gaseous MnF4, name: manganese tetrafluoride
functional: ωB97M-V//ωB97X-D3(BJ)
remark: not checked against measurements; the double hybrid and the other functionals disagree
vertical ionization energy: 13.00 eV

gaseous IrCl(CO)3, name: tricarbonylchloroiridium
functional: CCSD(T)//ωB97X-D3(BJ)
remark: not checked against measurements
vertical ionization energy: 9.24 eV
adiabatic ionization energy: 9.11 eV
vertical electron affinity: 1.21 eV
adiabatic electron affinity: 1.49 eV
anion vertical detachment energy: 1.69 eV

gaseous YS, name: yttrium monosulfide
functional: PBE0-D3(BJ)//ωB97X-D3(BJ)
remark: not checked against measurements
vertical ionization energy: 6.36 eV
adiabatic ionization energy: 6.34 eV
vertical electron affinity: 1.45 eV
adiabatic electron affinity: 1.50 eV
anion vertical detachment energy: 1.53 eV

gaseous As(NMe2)3, name: tris(dimethylamino)arsine
functional: r2SCAN-D4//ωB97X-D3(BJ)
remark: not checked against measurements
vertical ionization energy: 7.04 eV
adiabatic ionization energy: 6.80 eV

gaseous SnMe3Et, name: ethyltrimethyltin
functional: PBE0-D3(BJ)//ωB97X-D3(BJ)
remark: not checked against measurements
vertical ionization energy: 8.93 eV
adiabatic ionization energy: 7.97 eV

gaseous MoS2, name: molybdenum disulfide
functional: CCSD(T)//ωB97X-D3(BJ)
remark: not checked against measurements
vertical ionization energy: 8.12 eV
vertical electron affinity: 2.17 eV
adiabatic electron affinity: 2.56 eV

gaseous Fe(OAc)2, name: bis(acetato)iron
functional: r2SCAN-D4//ωB97X-D3(BJ)
remark: not checked against measurements
vertical ionization energy: 7.93 eV
adiabatic ionization energy: 7.48 eV
vertical electron affinity: 0.53 eV
adiabatic electron affinity (the anion is rearranged): 0.98 eV
anion vertical detachment energy (the anion is rearranged): 2.17 eV

gaseous HfH2, name: hafnium dihydride
functional: PBE0-D3(BJ)//ωB97X-D3(BJ)
remark: not checked against measurements
vertical ionization energy: 7.28 eV
adiabatic ionization energy: 7.02 eV
vertical electron affinity: 0.53 eV
adiabatic electron affinity: 0.59 eV
anion vertical detachment energy: 0.70 eV

gaseous SiCl3(OSiH3), name: trichloro(siloxy)silane
functional: PBE0-D3(BJ)//ωB97X-D3(BJ)
remark: not checked against measurements
vertical ionization energy: 11.09 eV
adiabatic ionization energy: 10.38 eV
adiabatic electron affinity: 0.58 eV
anion vertical detachment energy: 2.86 eV

gaseous Ti(NMe2)4, name: tetrakis(dimethylamido)titanium (TDMAT)
functional: B2GP-PLYP-D3(BJ)//ωB97X-D3(BJ)
remark: not checked against measurements; spin-contaminated
vertical ionization energy: 7.41 eV

gaseous RuMeCl2, name: dichloro(methyl)ruthenium
functional: PBE0-D3(BJ)//ωB97X-D3(BJ)
remark: not checked against measurements
vertical ionization energy: 9.16 eV
vertical electron affinity: 2.24 eV
adiabatic electron affinity: 2.38 eV
anion vertical detachment energy: 2.52 eV

gaseous GeH3(NHMe), name: (methylamino)germane
functional: r2SCAN-D4//ωB97X-D3(BJ)
remark: not checked against measurements
vertical ionization energy: 8.67 eV
adiabatic ionization energy: 8.03 eV